Computed values

Q: What does HSE06 on r²SCAN geometries give for a Zn atom (bonded to 4 O; 2.98 Å from the defect) at an O vacancy with one H 3.6 Å away (charge -1; as H on metal; the missing O was bonded to 2 In and 1 Zn; the metals nearest to the vacant site are In at 1.6 Å, In at 2.1 Å, In at 2.2 Å, Zn at 2.6 Å and Zn at 3.1 Å) in In-Ga-Zn oxide (amorphous, 3:1:1 metal atomic ratio) (remark: such values missed their lab check; a learned potential made the glass; it may ionize in a larger cell; metals trap two of the electrons, and in HSE06 such forms are almost never as stable as charge +1)?
A: The quadrupole coupling C_Q of ⁶⁷Zn is 21.3 MHz.

Task: estimate the r²SCAN on HSE06 geometries result for N on O's site next to a vacancy of Y in cubic Y2O3 (Ia-3) (charge +1, spin 1/2, on the Y site with 6 O at a mean 2.28 Å, about C1 symmetry, nucleus: Y with 6 O at 2.22 to 2.43 Å, 3.62 Å from the atom with the most spin).
Answer: net spin on the atom (in its Voronoi cell) 0.003 electrons

Task: estimate the RPBE on r²SCAN geometries result for vacancy-mediated rhodium diffusion in tantalum mononitride (P6̄m2) (Ta-site substitutional–vacancy pair, vacancy also on the Ta site) (remark: not checked against measurements; activation energies built on it missed their lab check).
Answer: migration barrier (within the (001) plane) 3.44 eV, upper bound on the migration barrier (in all three dimensions) 4.09 eV and top of the highest hop in which the guest moves (above the lowest guest-vacancy pair) 2.88 eV

Q: What does r²SCAN+rVV10//rev-vdW-DF2 give for SiH₃N(CH₃)₂ adsorbed on (112)-oriented, Si-terminated tetragonal WSi₂ after prior adsorption of 6.4 Br atoms/nm² (surface cell area 1.24 nm²) (remark: the same calculation in rev-vdW-DF2 missed its lab check on clean surfaces; the surface itself rearranges; the layer has a lower arrangement that the search missed)?
A: The adsorption energy (negative if bound) is -0.47 eV.

Q: What does B3LYP-D4/C-PCM give for the fifth intermediate in the aqueous cleavage of the Si-N bond of Si(NH2)3-NH2 (a cluster model of silicon nitride) by H3PO4 (4 further explicit waters, etchant at 1 mol/L, associative path; at this point: adduct)?
A: The Si-N distance (bond to the leaving group) is 1.939 Å.

Q: What does r²SCAN-D4//ωB97X-D3(BJ) give for the gas-phase protolysis MoO2F2 + (CH3)2NNH2 → MoO2(CH3N(CH3)NH)F + HF (remark: the same calculation in ωB97M-V missed its lab check on transition metals' reaction enthalpies)?
A: The reaction enthalpy at 298 K is 9.4 kJ/mol.

Q: What does r2SCAN give for an O atom (bonded to 4 In; 3.31 Å from the defect) at interstitial H (charge +1; as a hydroxyl; nearest metals In at 2.6 Å, In at 2.7 Å, In at 2.8 Å, In at 2.9 Å and In at 3.0 Å) in a-In-Zn-O (cation ratio In:Zn = 5:1) (remark: such values missed their lab check; a learned potential made the glass; the sign means little, as η is near 1)?
A: The quadrupole coupling C_Q of ¹⁷O is 2.26 MHz and the field-gradient asymmetry η is 0.95.

Task: estimate the LC-ωPBE-D3(BJ)/SMD//B3LYP-D4 result for aqueous Ge-O scission with HF as the etching species (GeF₃-OSiH₃ cluster for SiGe oxide) (3 additional explicit water molecules, 1 M etchant, associative mechanism) (remark: this method missed its lab check; the change with temperature is unreliable).
Answer: log10 of the Eyring rate per bond in s⁻¹ (80 °C, 1 mol/L of etchant) 6.7

Task: estimate the PBEsol on HSE06 geometries result for technetium at the gallium position in monoclinic gallia (charge +2, spin 1, on the Ga site with 6 O at a mean 2.00 Å, about C1 symmetry, nucleus: Tc with 6 O at 1.84 to 2.05 Å, part of the defect and with the most spin).
Answer: net spin on the atom (in its Voronoi cell) 1.447 electrons

Task: estimate the ωB97M-V/SMD//B3LYP-D4 result for the third transition state in the aqueous cleavage of the Ge-O bond of Ge(OH)3-OSiH3 (a cluster model of SiGe's oxide) by H3PO4 (1 further explicit water, etchant at 1 mol/L, associative path; at this point: Ge-O breaks).
Answer: Ge-O Wiberg bond order (bond to the leaving group) 0.09, intrinsic atomic orbital charge on the central Ge 1.79 e and intrinsic atomic orbital charge on the leaving O -0.87 e

Task: estimate the ωB97M-V/SMD//B3LYP-D4 result for the second transition state in the aqueous oxidation of the Si-Si bond of SiH3-SiH3 (a cluster model of silicon) by H2O2 with HCl (3 further explicit waters, etchant at 1 mol/L, its parts already together, multistep oxidation; at this point: Si-O forms, Si-Si breaks and O-O breaks).
Answer: Si-Si Wiberg bond order (bond to the leaving group) 0.86, intrinsic atomic orbital charge on the central Si 0.58 e and intrinsic atomic orbital charge on the leaving Si 0.33 e

Q: What does rev-vdW-DF2//r²SCAN+rVV10 give for the reaction Si-H* + Zr(MeCp)2Me(OMe) → Si-Zr(MeCp)2(OMe)* + CH4 (ligand exchange on a hydrogen-ended surface) on Si(100)-2×1 fully terminated by H–Si–Si–H dimers (1.18 nm² supercell) (remark: not checked against measurements; crowded by its periodic images)?
A: The activation barrier (from the adsorbed state) is 1.15 eV, the transition-state energy (relative to the separated reactants) is 0.47 eV, the reverse barrier (from the adsorbed products) is 1.50 eV and the overall barrier (largest rise from any state to a later one, desorption included) is 1.15 eV.

Q: What does harmonic transition-state theory on r²SCAN+rVV10//rev-vdW-DF2 give for Al(CH₂CHCH₂)I_ads → Al(CH₂CHCH₂)_ads + I_ads on aluminum-terminated Ni₂Al₃(101̄1) (remark: the same calculation in rev-vdW-DF2 missed its lab check on barriers)?
A: The log10 of the forward rate constant in s⁻¹ (200 °C) is 10.7, the log10 of the forward rate constant in s⁻¹ (300 °C) is 10.9, the log10 of the forward rate constant in s⁻¹ (400 °C) is 11.1 and the log10 of the backward rate constant in s⁻¹ (300 °C, per site at unit coverages) is 10.7.

Task: estimate the HISS result for N on Si's site near the interface of Si3N4 on Si(001) (4.3 Å into the Si from interface 1) (remark: one site in one model; the same calculation in HSE06 missed its lab check).
Answer: transition level above valence band of Si (+1/-1) 1.26 eV

Q: What does r²SCAN+rVV10 give for tellurium at the selenium position in Ge4 S3 Se1 (P1̄) (alloy with an ordered atomic arrangement)?
A: The Bader charge of the Te atom (defect charge 0) is -0.38 e.

Q: What does TASK on r²SCAN geometries give for BP (F-43m) with Te replacing 1.56% of the P atoms (6.7×10²⁰ cm⁻³) (neutral dopants arranged periodically, fixed undoped r2SCAN cell, without spin-orbit interaction) (remark: not checked against measurements)?
A: The band velocity relative to the undoped band's (corrected for the array's band folding, at the Fermi surface) is 1, the spectral weight kept by the unfolded band (at the Fermi surface) is 99 %, the share of the band on Te (at the Fermi surface) is 3.0 % and the share of the band on the replaced atom before doping (at the Fermi surface) is 1.0 %.

Task: estimate the r²SCAN+rVV10//rev-vdW-DF2 result for *CH₃CH₂I → *C₂H₅ + *I on CH₂CHCH₂*-precovered Mo(110), 2.7 CH₂CHCH₂* nm⁻² (surface cell area 1.12 nm²) (remark: the same calculation in rev-vdW-DF2 missed its lab check on clean surfaces' barriers; any barrier to entering the layer is left out).
Answer: energy of the transition state relative to the gas-phase reactant -1.04 eV

Q: What does RPBE//r²SCAN+rVV10 give for the reaction Cd* + 2 F* + 2 HI(g) → Cd vacancy + CdI2(g) + 2 HF(g) at a top Cd atom (originally bonded to 7 F) on CdF₂(111) (1.50 nm² surface cell) (remark: r2SCAN+rVV10 missed its lab check on which materials etch)?
A: The overall reaction energy per atom removed is 0.09 eV.

Q: What does rev-vdW-DF2//r²SCAN+rVV10 give for the reaction O-SiH2(NHtBu)* + iPrOH → O-SiH2(OiPr)* + tBuNH2 (co-reactant's ligand exchange; following O-H* + SiH2(NHtBu)2 → O-SiH2(NHtBu)* + tBuNH2; the grafted Si is bonded to one O of the surface) on α-cristobalite SiO2(101) with 4.9 single silanols per nm² (1.63 nm² cell) (remark: not checked against measurements)?
A: The adsorption energy before reaction (negative if bound) is -0.84 eV, the reaction energy (from the separated reactants to the separated products) is -0.14 eV and the reaction energy (from the separated reactants to the separated products, at the best site found) is -0.30 eV.

Q: What does RPBE give for a single Co adatom on Co(0001) with a quarter monolayer of Cl (remark: the same calculation in r2SCAN+rVV10 missed its lab check on metal adatoms; the adatom is only metastable, as it can enter the surface; the adatom is metastable, as it's lower once it enters or rearranges the surface; the added element's arrangement is assumed)?
A: The adsorption energy from the free atom (negative if bound) is -3.406 eV.

Q: What does HSE06 give for interstitial nitrogen near the interface between amorphous HfO₂ and the underlying amorphous In₃GaZn₂O₈ (0.6 Å into the amorphous In3GaZn2O8 from interface 2, bonded to 2 O at charge +3, bonded to 2 Hf + 1 In + 1 O at charge -1) (remark: one site in one model; one charge is only metastable; the glass itself may hold the carrier; includes a wider rearrangement of the stack; this method missed its lab check; includes rebonding)?
A: The vertical level above valence band of amorphous In3GaZn2O8 (charge -1 to 0) is 1.05 eV, the relaxation energy after the vertical transition (charge -1 to 0) is 1.50 eV and the mass-weighted displacement ΔQ between the charge states (0/-1) is 6.8 amu^½ Å.

Q: What does LDA + Landauer transport give for Mn_Si at the Σ5 (310)[001] STGB in fluorite-type CoSi₂ (1.12 at/nm² of solute) (remark: the same calculation in r2SCAN missed its lab check on pure metals' clean boundaries; a lower structure may exist; what a magnetic solute adds depends strongly on the functional; may not be converged)?
A: The specific resistance added to the clean boundary's is 0.24 fΩ m², the specific resistance is 2.44 fΩ m², the mean electron reflection probability is 66.5 % and the Landauer conductance per area is 0.2720 ×10¹⁵ S/m².

Q: What does r2SCAN give for C on La's site in hexagonal La2O3 (P-3m1) (net spin 1 μB at charge -2 and 2 μB at charge -3, in a metastable form at charge -2) (remark: one charge is never the lowest (negative U); the same atoms are lower as another defect)?
A: The mass-weighted displacement ΔQ between the charge states (-2/-3) is 4.66 amu^½ Å and the largest displacement of an atom between the charge states (-2/-3) is 0.57 Å.

Task: estimate the LAK on r²SCAN geometries result for a Ga atom (bonded to 4 O; 2.85 Å from the defect) at interstitial H (charge -1; as H on metal; nearest metals Ga at 1.5 Å, Ga at 2.5 Å, Ga at 2.8 Å, Ga at 2.9 Å and Ga at 2.9 Å) in amorphous Ga-Zn oxide (Ga:Zn = 5:1) (remark: such values missed their lab check; a learned potential made the glass; usually not the lowest form at this charge; includes a lasting rearrangement of the glass).
Answer: quadrupole coupling C_Q of ⁷¹Ga -21.8 MHz

Task: estimate the r²SCAN ΔSCF on r²SCAN+rVV10 geometries result for a Mg atom (bonded to 10 C, and to O of the surface) of intact adsorbed MgCp2 on β-Si3N4(0001) with 6.0 OH and 6.0 NH per nm² (coverage 0.67 per nm²) (remark: not checked against measurements; the surface is metastable, as it has a lower form).
Answer: core-level Mg 2p3/2 binding-energy shift (relative to Mg bonded to 10 C in gaseous MgCp2) -0.25 eV, initial-state part of the Mg 2p3/2 shift (relative to Mg bonded to 10 C in gaseous MgCp2) 0.46 eV and final-state (screening) part of the Mg 2p3/2 shift (relative to Mg bonded to 10 C in gaseous MgCp2) -0.71 eV

Q: What does r²SCAN+rVV10 give for a shorted capacitor of polar (Pca21) Hf0.5Zr0.5O2 (001) between Mo(110) electrodes (8 cation planes thick, ordered alloy, bcc Mo strained to fit the film, abrupt single-domain model, polarization counted from cubic fluorite, with Ti in place of the metal of the electrode's first plane at its top interface, polarized toward the top interface, at the interface that the polarization points toward) (remark: not checked against measurements; the film reconstructed here)?
A: The distance from the film's outermost cations to the electrode's first plane is 2.58 Å, the buckling of the electrode's first plane is 0.49 Å, the Bader charge of the nearer half of the electrode is 5.69 e/nm², the mean Bader charge of the film's outermost O is -1.40 e and the greatest height of the film's O beyond its outermost cations is 1.47 Å.

Task: estimate the HSE06 result for the hydrogen-scandium pair (Hᵢ–Sc_Mg) in magnesia (Fm3̄m) (charge +1, spin 1/2, about C3v symmetry, nucleus: Mg with 6 O at 2.08 to 2.11 Å, 3.38 Å from the atom with the most spin, mean of 3 alike) (remark: this charge is never the stable one).
Answer: quadrupole coupling eQVzz/h of ²⁵Mg -0.99 MHz, field-gradient asymmetry η 0.12 and net spin on the atom (in its Voronoi cell) 0.003 electrons

Task: estimate the r²SCAN on HSE06 geometries result for Mg on Hf's site next to Y on Hf's site in monoclinic HfO2 (P21/c) (charge 0, spin 1/2, about C1 symmetry, nucleus: O with 1 O at 1.32 Å, 1 Hf at 2.29 Å and 1 Mg at 2.30 Å, with the most spin) (remark: in a test radical the isotropic part was over 25% off the all-electron value).
Answer: isotropic ¹⁷O hyperfine coupling a -57.0 MHz and axial ¹⁷O hyperfine coupling b (A∥ = a + 2b) -72.6 MHz

Task: estimate the r2SCAN result for an undercoordinated Si atom with a dangling bond and bonds to one O and two Si near the dielectric-semiconductor interface in model 2 of the HfO₂/SiO₂/Si(001) stack (0.5 Å into the Si from interface 1, the upper (001) face of Si against SiO2, total charge -1, reaction: Si-H + H in a bond of the channel → bare Si + H2) (remark: one path at one site in one model; the bonds that change differ from those named; an end point may not be fully relaxed; the reactants have a lower arrangement; the same calculation in HSE06 missed its lab check).
Answer: forward barrier 1.14 eV

Task: estimate the LAK on r²SCAN geometries result for an O atom (bonded to 2 In and 1 Ga; 2.70 Å from the defect) at interstitial H (charge -1; as H on metal; nearest metals In at 1.8 Å, In at 1.9 Å, In at 2.7 Å, In at 3.0 Å and Zn at 3.2 Å) in In-Ga-Zn oxide (amorphous, 3:2:1 metal atomic ratio) (remark: such values missed their lab check; a learned potential made the glass; usually not the lowest form at this charge).
Answer: quadrupole coupling C_Q of ¹⁷O 4.20 MHz

Q: What does LDA give for a (001) superlattice of perovskite CaTiO3 and CaZrO3 (1 and 1 cation planes in turn, stress-free, space group P21, pseudocubic axes a ≤ b) (remark: not checked against measurements)?
A: The lattice constant a is 3.857 Å, the lattice constant b is 3.869 Å, the lattice constant c is 3.868 Å, the volume per formula unit is 57.69 Å³, the mean bond angle at the anions that join octahedra is 148.0 degrees and the largest deviation of a cell angle from 90° is 1.9 degrees.

Q: What does r²SCAN with semicore states give for an O atom (bonded to 3 In at 2.07 to 2.11 Å) in a-In-Zn-O (cation ratio In:Zn = 2:1) (quenched structure 4, no defects) (remark: such values missed their lab check; a learned potential made the glass)?
A: The quadrupole coupling C_Q of ¹⁷O is 5.18 MHz.